Computed values

compound, space group, system, theory, remark, E_vac − E_VBM [eV]
lithium silver chloride LiAgCl2, R-3m, (10-14) facet, r2SCAN, -, 6.27
ZnMoN2, R3m, (11-20) surface, r2SCAN, -, 5.00
LiSiBO4, I-4, (100) facet, r2SCAN, -, 7.77
ScZnAsS, R3m, (11-20) surface, r2SCAN+rVV10, -, 4.94
scandium gallium oxide ScGaO3, C2/m, (100) facet, r2SCAN, -, 6.74
strontium calcium oxide SrCaO2, P4/mmm, (110) facet, r2SCAN, -, 3.77
thallium(I) trithiocarbonate (Tl2CS3), Cmcm, (112) facet, r2SCAN+rVV10, -, 4.37
cadmium beryllium selenide CdBe3Se4, Pna21, (010) facet, r2SCAN+rVV10, -, 5.95
lithium zirconium nitride (Li2ZrN2), P-3m1, (0001) facet, r2SCAN, -, 2.42
NaZr2N3, P-3m1, (0001) surface, r2SCAN, -, 1.44
delafossite-type copper tantalum nitride, -, (01-12) facet, r2SCAN, -, 5.00
monoclinic tungsten dioxide, P21/c, (11-2) facet, r2SCAN+U, -, 5.08
Al2GeSe, I-42d, (110) facet, r2SCAN+rVV10, -, 5.20
copper molybdate (CuMoO4), Imma, (001) facet, r2SCAN+U+rVV10, -, 8.71
cadmium tantalum oxide Cd4Ta2O9, P-3c1, (0001) facet, r2SCAN, -, 5.75
Sr4Ga6O12(O2), R3m, (11-20) facet, r2SCAN, -, 4.11
MgPdWO6, P312, (0001) surface, r2SCAN, -, 8.05
NaCaGd2AlTiO8, P-421m, (001) facet, r2SCAN, -, 4.40
NaGaSe2, I4/mcm, (110) surface, r2SCAN, -, 4.29
promethium cadmium fluoride Pm2Cd3F12, P-3, (0001) facet, r2SCAN+rVV10, 4f levels left out, 9.24
CuHgPS4, Pna21, (100) facet, r2SCAN, -, 5.67
barium lead telluride BaPbTe2, R-3m, (10-14) facet, r2SCAN, -, 4.66
lanthanum tantalum vanadium oxide La2TaVO6, P21/c, (010) facet, r2SCAN, -, 3.84
Ba2TiO3(O2), P212121, (001) facet, r2SCAN, -, 4.01